When Ta3NbO10 in Pm (+1.6% biaxial strain in the (001) plane) is calculated with DFT-LDA, the electron band mass is 0.58 m_0.